According to PBE0-D3(BJ)//ωB97X-D3(BJ), the gas-phase dissociative electron attachment e⁻ + TePhCl → TeCl + Ph⁻ (remark: not checked against measurements) has a thermochemical reaction threshold ΔE(0 K) of 1.75 eV.
According to r2SCAN meta-GGA, the Al$_\text{Zr}$-W$_\text{Hf}$ complex in ordered Hf$_{0.5}$Zr$_{0.5}$O$_2$ (Pc, monoclinic) (polar orthorhombic phase, alternating Hf/Zr (001) layers, charge state +1) (remark: such values missed their lab check) has an initial-state shift in O 1s core-electron binding energy (ΔCEBE) from its perfect-crystal value, for a single atom 2.8 Å from the defect center of 0.26 eV, an initial-state shift in O 1s core-electron binding energy (ΔCEBE) from its perfect-crystal value, for a single atom 3.2 Å from the defect center of 0.24 eV, an initial-state shift in O 1s core-electron binding energy (ΔCEBE) from its perfect-crystal value, for a single atom 3.3 Å from the defect center of -0.13 eV, an initial-state shift in O 1s core-electron binding energy (ΔCEBE) from its perfect-crystal value, for a single atom 3.7 Å from the defect center of -0.10 eV, an initial-state shift in O 1s core-electron binding energy (ΔCEBE) from its perfect-crystal value, for a single atom 3.8 Å from the defect center of 0.96 eV and an initial-state ΔE$_B$(O 1s), defective minus perfect crystal, for a single atom 3.9 Å from the defect centre (lower signed value of 2 site types there) of -0.04 eV.
According to r2SCAN meta-GGA, N interstitial at a threading edge dislocation in hexagonal AlN (P6$_3$mc, hexagonal) (Burgers vector 1/3⟨11-20⟩, line along [0001], glide plane (1-100), core structure: 4 ring, one defect per 10.0 Å of line) (remark: not checked against measurements) has a +3/+2 charge-state transition energy at the dislocation core, referenced to the bulk valence band edge of 0.65 eV, a +2/+1 charge-state transition energy at the dislocation core, referenced to the bulk valence band edge of 0.67 eV, a +1/0 charge-state transition energy at the dislocation core, referenced to the bulk valence band edge of 0.95 eV, a 0/-1 charge-state transition energy at the dislocation core, referenced to the bulk valence band edge of 1.40 eV, an ε(+1/0) − E$_{VBM}$ in the bulk of 1.67 eV and an ε(0/-1) − E$_{VBM}$ in the bulk of 2.13 eV.
At the rev-vdW-DF2//r2SCAN+rVV10 level, the reaction TiCl4 → TiCl3* + Cl* (dissociative adsorption) on uncovered Co(0001) surface (periodic surface cell, 0.84 nm²) (remark: r2SCAN+rVV10 missed its lab check on barriers) shows an energy barrier measured from the adsorbed state of 0.23 eV, a relative energy of the transition state (zero = separated reactants) of -2.12 eV and a backward reaction barrier of 0.16 eV.